reaction MoCl4(g) + Si2H6(g) → Mo(s) + 2 SiCl2(g) + 3 H2(g); rev-vdW-DF2 (remark: this method missed its lab check, putting depositions too far uphill); electronic reaction energy -0.04 eV; reaction free energy with each gas at 1 bar (200 °C) -1.93 eV; reaction free energy with each gas at 1 bar (300 °C) -2.28 eV; reaction free energy with each gas at 1 bar (400 °C) -2.63 eV